Crystal; Space group; System; Method; Result
W2AlN; P6_3/mmc; -; PBEsol; formation energy per atom -0.1 eV per atom
SnSi5C6; P3m1; -; PBE; compression modulus 192 GPa
Bi2SSeTe; -; sheet, +1.5% biaxial strain in its plane; PBEsol; wavenumber of the lowest-lying optical phonon at the Brillouin zone centre (negative if imaginary) 42.13 cm-1
YAuTi2O6; Pmn2_1; -; SevenNet-0 (machine-learned potential); formation energy per atom -2.6 eV per atom
ordered Zn0.5Cd0.5S0.5Se0.5; Pm; +2% uniaxial strain along [010], other dimensions held; GLLB-SC; average electron effective mass 0.14 m_e
CoCu2Sn; Pmmn; -; PET-OMat-S (machine-learned potential); "G_H 36.04 GPa; Young's modulus (Voigt–Reuss–Hill average) 98.98 GPa; Voigt-Reuss-Hill Poisson ratio ν_VRH 0.373; polycrystalline longitudinal elastic wave velocity v_l 4.399 km s⁻¹; polycrystalline shear wave velocity 1.979 km s⁻¹; elastic Debye temperature θ_D 277.4 K"
ordered CuCrP0.5As0.5; P4mm; +5.4% shear strain between [110] and [001]; rev-vdW-DF2; "mean density of states in a window of roughly ±0.2 eV centred on E_F 0.497 states/eV per atom; spin polarization ratio near the Fermi energy -1.22 %; maximum local spin moment 2.444 Bohr magnetons"
Rb2TeCl3I3; R3m; on the lattice of Cs2TeCl3I3; PBE0@PBE; calculated min. direct gap 3.497 eV